We ran PBEsol ΔSCF on r2SCAN+rVV10 geometries on a surface Rh atom (bonded to 2 H and 9 Rh; 0.1 Å above the adsorbate-free surface's top heavy atom; one of 6 alike) beside reacted trisilylamine (split into H3NSi3 (on Rh) and 6 × H (on Rh)) on adsorbate-free Rh(111) (adsorbed at an areal density of 1.01/nm²) (remark: its lab check passed, but had no case like this; other products may be lower) and found that its rhodium 3d5/2 electron binding energy below the Fermi level after calibration against a single experimental peak is 306.81 eV and its Rh 3d5/2 chemical shift referenced to the substrate's own Rh 3d5/2 line is -0.40 eV.